Calculated properties

cubic CaHF in F-43m, No. 216 / PBE0 / calculated energy gap: 7.29 eV
MgSiO3 in R3c, -2.4% uniaxial strain along [1-100], other dimensions held / HSE06@PBE / calculated energy gap: 7.82 eV [experiment: unstrained MgSiO3 (enstatite, Pbca): band gap = 8.8 eV (300 K, normal-incidence specular reflectance)]
Ge2CO2, two-dimensional structure, +1.5% biaxial strain in its plane / PBE0@PBE / calculated energy gap: 3.82 eV
tetragonal Ni2Pt2GeSi3 in P4mm, No. 99, -2% biaxial strain in the (001) plane / PBE / calculated energy gap: 0.00 eV
Rb3TaO8 in I-42m, +1.2% uniaxial strain along [100] / r2SCAN / calculated energy gap: 3.79 eV
HfZrN2 in P-6m2, +0.5% uniaxial strain along [1-100] / AM05 / calculated energy gap: 0.00 eV
AlN, sheet / WC / calculated energy gap: 2.99 eV
Si2GeN4 in P1, +0.5% uniaxial strain along [010] / HSE06@PBE / calculated energy gap: 5.21 eV
tetragonal SnZrPb2O6 in P4/mmm, No. 123 / PBE / calculated energy gap: 2.24 eV
monoclinic ordered Ge0.25Si0.75O2 in P2/m, No. 10, on the lattice of SnSi3O8 / PBEsol / calculated energy gap: 2.38 eV
ScGa2BN4 in Pm / HSE06 / calculated energy gap: 3.41 eV
orthorhombic Pt2Mn5Re in Amm2, No. 38 / PBEsol / calculated energy gap: 0.00 eV